First-principles data

## RhPtGe2 (Pmc21)
r²SCAN results
real permittivity ε′ at 633 nm: 13
imaginary permittivity ε″ at 633 nm: 19

## Pd6CuAl2 (P42/mnm)
r²SCAN results
real permittivity ε′ at 633 nm: -7.4
imaginary permittivity ε″ at 633 nm: 17

## Pt4Ge2Bi3 (C2/m)
r²SCAN results
real permittivity ε′ at 633 nm: -3.9
imaginary permittivity ε″ at 633 nm: 27

## Sc3SiC (Pm-3m)
r²SCAN results
real permittivity ε′ at 633 nm: 8.3
imaginary permittivity ε″ at 633 nm: 16

## CuAg8In2 (C2/m)
r²SCAN results
real permittivity ε′ at 633 nm: -16
imaginary permittivity ε″ at 633 nm: 9.1

## Sc4Pt2CuZn (R-3m)
r²SCAN results
real permittivity ε′ at 633 nm: -3.2
imaginary permittivity ε″ at 633 nm: 5.8

## Rb2Hg2Bi (Immm)
r2SCAN+rVV10 results
real permittivity ε′ at 633 nm: 10
imaginary permittivity ε″ at 633 nm: 19

## CaLa3Rh (Pm-3m)
r²SCAN results
real permittivity ε′ at 633 nm: -4.3
imaginary permittivity ε″ at 633 nm: 14